Interstitial C in β-Si3N4 [P63/m] (charge +1, spin 1/2, about C1 symmetry, nucleus: Si with 4 N at 1.71 to 1.89 Å, 2.74 Å from the atom with the most spin) was studied in r2SCAN on HSE06 geometries (remark: the isotropic part lacks core polarization), where its isotropic ²⁹Si hyperfine coupling a equals -56.5 MHz and its axial ²⁹Si hyperfine coupling b (A∥ = a + 2b) equals -2.82 MHz. A complex of substitutional gold and an interstitial oxygen atom in Si (charge 0, spin 1/2, about Cs symmetry, nucleus: Si with 3 Si at 2.33 to 2.36 Å and 1 Au at 2.42 Å, with the most spin, mean of 2 alike) was studied in PBEsol on HSE06 geometries (remark: the isotropic part lacks core polarization), where its isotropic ²⁹Si hyperfine coupling a equals -62.4 MHz and its axial ²⁹Si hyperfine coupling b (A∥ = a + 2b) equals -17.6 MHz. A chromium-for-silicon substitution in 4H-SiC (4H polytype, charge -1, spin 3/2, on the quasi-cubic site of Si, about Cs symmetry, nucleus: Si with 4 C at 1.86 to 1.91 Å, 3.13 Å from the atom with the most spin) was studied in PBEsol on HSE06 geometries (remark: the isotropic part lacks core polarization), where its isotropic ²⁹Si hyperfine coupling a equals -13.4 MHz and its axial ²⁹Si hyperfine coupling b (A∥ = a + 2b) equals -0.75 MHz.